DFT results

[DFT-r2SCAN] Sr2LuBiO6 (C2/m, No. 12) (remark: doubtful): electron effective mass m* = 0.50 mₑ